1. Pb₁₃Si₃ (P3m1, no. 156): PBE (remark: doubtful: it includes the strain energy of another functional's geometry) ΔH_f 0.41 eV per atom
2. BaFe2S4 (P6322): PBEsol average volume per atom 24.2 Å³ per atom
3. BiS₂Tl (R3̄m, no. 166), -0.75% biaxial strain in the (0001) plane: PET-OMat-S (machine-learned potential) lowest optical phonon frequency at Γ (imaginary shown as negative) 37.43 cm⁻¹
4. orthorhombic perovskite O₃SrZr (Pnma, no. 62), +1.5% biaxial strain in the (001) plane: HSE06@PBE computed E_g 5.62 eV
5. BaO₅V₂ (C2, no. 5): PBE+U average volume per atom 12.8 Å³ per atom
6. BF₂Mg₂O₃Rb (R32, no. 155): SevenNet-l3i5 (machine-learned potential) lowest optical phonon frequency at Γ (imaginary shown as negative) 38.71 cm⁻¹
7. PtPdNi2 (R3m): LDA average volume per atom 12.5 Å³ per atom
8. ordered In₀.₈Ga₀.₂P (Imm2, no. 44): HSE06@PBE computed E_g 1.39 eV; vs measured: In0.8Ga0.2P (alloy, F-43m): band gap 1.54 eV (single crystal, 300 K, direct, absorption)
9. Ga2Al3As5 (I-4m2), at 6 GPa: TPSS computed minimum vertical band gap 1.379 eV
10. ordered PtGe₀.₂₅Si₀.₇₅ (Cmc2₁, no. 36), +1% biaxial strain in the (001) plane: PET-OMAD-S (machine-learned potential) average volume per atom 15.3 Å³ per atom
11. AgAuBr₂O₈ (R3m, no. 160): LDA lowest optical phonon frequency at Γ (imaginary shown as negative) -79.92 cm⁻¹
12. AlInO₆Sc₂ (R3, no. 146): PBEsol computed E_g 3.52 eV
13. Ag2CuSn (P-6m2), at 12 GPa: r2SCAN average volume per atom 16.3 Å³ per atom
14. Sn3S2Se (P-3m1): PBEsol lowest optical phonon frequency at Γ (imaginary shown as negative) 28.73 cm⁻¹
15. ordered W₀.₂₅Mo₀.₇₅Se₂ (P6̄m2, no. 187): rVV10 average volume per atom 21.3 Å³ per atom
16. Cu2HOI (Pnma), at 4 GPa: SevenNet-0 (machine-learned potential) (remark: doubtful: it relaxed to a cell whose proportions differ from the given one's by over 8%) average volume per atom 16.4 Å³ per atom